WFeNi6 in P4/mmm, at 10 GPa by PBEsol => volumetric change -3.713 %
PdSn6 in P4/mmm, tetragonal by WC (remark: doubtful) => density of states N(E) averaged over approximately EF ± 0.2 eV 0.405 states/eV per atom
Ga5Sn3 in P4/mmm, tetragonal by PET-OMAD-S (machine-learned potential) => lowest q = 0 optical phonon frequency ν_opt (minus sign if imaginary) 25.22 cm-1
Mg2Fe3Ge in R-3m by r2SCAN => density of states N(E) averaged over approximately EF ± 0.2 eV 0.706 states/eV per atom, degree of spin polarisation around EF -64.96 %, largest local spin magnetic moment μ_spin 2.380 Bohr magnetons